Calculated properties

r2SCAN predicts that ordered Zr$_{0.5}$Ti$_{0.5}$PtSn [Pm, #6] has an electron occupation of the 4d subshell per zirconium atom of 3.0, a centroid of the occupied Zr 4d PDOS (E$_{VBM}$ = 0) of -2.28 eV, an electron occupation of the 3d subshell per titanium atom of 2.8, a centroid of the occupied Ti 3d PDOS (E$_{VBM}$ = 0) of -1.61 eV, an electron occupation of the 5d subshell per platinum atom of 8.9 and a centroid of the occupied Pt 5d PDOS (E$_{VBM}$ = 0) of -3.91 eV.